Simulation summary

1. MgCNi3 in Pm-3m, Li substituting for Mg, 25% Li: DFT-PBE (remark: doubtful) near-Fermi-level density of states (DOS, window half-width ≈ 0.4 eV) 0.672 states/eV per atom
2. Hg2AsI in R3m, Te substituting for I, 1 in 7: DFT (LDA) near-Fermi-level density of states (DOS, window half-width ≈ 0.4 eV) 0.099 states/eV per atom
3. Ti2NbAl9 in C2/m: DFT-PBE near-Fermi-level density of states (DOS, window half-width ≈ 0.4 eV) 0.349 states/eV per atom
4. Mn₄Co₂CuAuAl₈ in Fmmm: DFT-PBE near-Fermi-level density of states (DOS, window half-width ≈ 0.4 eV) 0.521 states/eV per atom, spin polarisation near the Fermi level -24.03 %, largest on-site spin moment 2.216 Bohr magnetons
5. Hf₂Au in I4/mmm, Ti-for-Hf substitution, 1-in-18 doping, with -0.75% equibiaxial strain parallel to (001): DFT-PBE near-Fermi-level density of states (DOS, window half-width ≈ 0.4 eV) 0.484 states/eV per atom
6. TiNbRu₄Al₂ in R3̄m, neutral Ru antisite on the Al site, 32-atom host supercell: r2SCAN+SOC near-Fermi-level density of states (DOS, window half-width ≈ 0.4 eV) 0.380 states/eV per atom
7. 1T-PtSe₂ in P3̄m1: r2SCAN+rVV10 near-Fermi-level density of states (DOS, window half-width ≈ 0.4 eV) 0.208 states/eV per atom
8. MgBC in P6̄m2: WC near-Fermi-level density of states (DOS, window half-width ≈ 0.4 eV) 0.166 states/eV per atom
9. BiSb in Pm3̄m: r2SCAN+SOC (remark: doubtful) near-Fermi-level density of states (DOS, window half-width ≈ 0.4 eV) 0.598 states/eV per atom
10. GeSb₂Te₄ in R3̄m, neutral vacant Ge site, 28-atom host supercell: DFT-PBEsol near-Fermi-level density of states (DOS, window half-width ≈ 0.4 eV) 0.447 states/eV per atom
11. Li₂ScAg₂ in C2/m, neutral Li antisite on the Ag site, 30-atom host supercell: DFT-PBE near-Fermi-level density of states (DOS, window half-width ≈ 0.4 eV) 0.471 states/eV per atom
12. Mo₃Al in Immm: WC near-Fermi-level density of states (DOS, window half-width ≈ 0.4 eV) 0.721 states/eV per atom
13. TiMoS₂Se₂ in P6̄m2, neutral S antisite on the Se site, 24-atom host supercell: PBE+D3(BJ) (remark: doubtful) near-Fermi-level density of states (DOS, window half-width ≈ 0.4 eV) 0.361 states/eV per atom
14. Sc₂BC₂ in I4/mmm, Ti-for-Sc substitution, on 1 of 10 sublattice sites: DFT (LDA) near-Fermi-level density of states (DOS, window half-width ≈ 0.4 eV) 0.356 states/eV per atom
15. AuAg9In2 in P4/mmm, Al substituting for In, 1 in 4: DFT-PBEsol (remark: doubtful) near-Fermi-level density of states (DOS, window half-width ≈ 0.4 eV) 0.286 states/eV per atom
16. Ge₃Si₂C in P3m1, Sb-for-Si substitution (next to 4 Ge), on 1 of 8 sublattice sites: PBE+D3(BJ) near-Fermi-level density of states (DOS, window half-width ≈ 0.4 eV) 0.140 states/eV per atom